Y10In3Sn3 (P-62m), (10-11) surface plane, In termination above Y, YSn, Y, In, Y, Y and Sn by r²SCAN -> E_vac − E_F 3.36 eV
AgCuAl2S4 (I-42m), S_{i} by r2SCAN with HSE06 band edges -> no. of unpaired e⁻ (charge +1) 1, no. of unpaired e⁻ (charge 0) 0.00, no. of unpaired e⁻ (charge -1) 1, no. of unpaired e⁻ (charge -2) 0.00
MgGe2O5 (P-1), self-trapped hole polaron by r²SCAN -> polaron binding energy 0.91 eV, energy level above the valence band maximum 2.48 eV, strain energy of the distorted lattice 1.57 eV
YIrGe2 (Immm), (001) surface, ending in half a plane of Y over 2 Ge by r²SCAN -> tensile surface stress τ averaged over in-plane directions -0.8 N/m
AgZn2InS4 (I-42m), Li on Zn's site, in the growth that favours it most by r2SCAN with HSE06 band edges (remark: further charges may be stable) -> formation energy (E_F = E_g/2) 0.16 eV
SrGe2B2O8 (Pnma), (101) surface plane, 2 O termination above Sr, from the bulk band edges by HSE -> ionization potential 7.95 eV
La5Sn3 (P63/mcm), (0001) surface, ending in 2 La over La3Sn3 and, on the other side, ending in La3Sn3 over 2 La by r²SCAN -> mean surface excess energy per unit area 0.76 J/m², average of the principal surface stresses (mean of both faces, tension positive) 0.3 N/m
Sr2CaP2 (Ibam), Sr_{i} by r2SCAN+rVV10 with HSE06 band edges (remark: further charges may be stable) -> no. of unpaired e⁻ (charge +2) 0.00, no. of unpaired e⁻ (charge 0) 2
MgPd2Cu (Fm-3m), (111) surface plane, a half-occupied layer of Mg termination above Pd by r²SCAN -> displacement of surface magnesium atoms away from the middle of the slab -0.12 Å
Mg3Al2Si3O12 garnet, Si_{Al}, defect formation energy minimized over growth conditions by r2SCAN with HSE06 band edges (remark: further charges may be stable) -> formation energy (E_F = E_g/2) 0.04 eV
La3InO6 (Cmc2_1), (100) surface plane, a half-occupied layer of O termination above La, a half-occupied layer of O and LaInO2 by r²SCAN -> displacement of surface oxygen atoms away from the middle of the slab -1.08 Å
4H-SiC (P6_3mc), Ti_{Si}-C_{i} associate by HSE -> binding energy for p-type limit, E_F = E_v (positive if bound) 0.92 eV, binding energy for E_F = E_v + E_g/2 (positive if bound) 1.46 eV, binding energy for n-type limit, E_F = E_c (positive if bound) 1.74 eV, binding energy for neutral pair from neutral constituents (positive if bound) 1.46 eV